compound	symmetry	case	theory	remark	result
zinc-blende ZnTe	-	Mnᵢ defect	r2SCAN+rVV10	a lower state may be missing; the guest may have taken a host atom's site	number of unpaired electrons per defect of charge +1 4; number of unpaired electrons per defect of charge 0 5; Mn site-projected magnetic moment inside the PAW augmentation sphere, defect charge +1 4.03 Bohr magnetons; Mn site-projected magnetic moment inside the PAW augmentation sphere, defect charge 0 4.17 Bohr magnetons
cubic Al₃InP₄	#215	Ba_Al defect, alloy with ordered site occupancies	DFT-r2SCAN	the spin is unsure	number of unpaired electrons per defect of charge +2 1; number of unpaired electrons per defect of charge 0 1; number of unpaired electrons per defect of charge -1 0.0; Ba site-projected magnetic moment inside the PAW augmentation sphere, defect charge +2 0.02 Bohr magnetons
cassiterite (SnO₂)	-	Si_O defect	DFT-r2SCAN	-	number of unpaired electrons per defect of charge +6 0.0; number of unpaired electrons per defect of charge +5 1; number of unpaired electrons per defect of charge +4 0.0; Si site-projected magnetic moment inside the PAW augmentation sphere, defect charge +5 0.00 Bohr magnetons
CdI2-type HfS₂	-	Cu_Hf defect	r2SCAN+rVV10	the spin is unsure	number of unpaired electrons per defect of charge +1 0.0; number of unpaired electrons per defect of charge 0 1; Cu site-projected magnetic moment inside the PAW augmentation sphere, defect charge 0 0.23 Bohr magnetons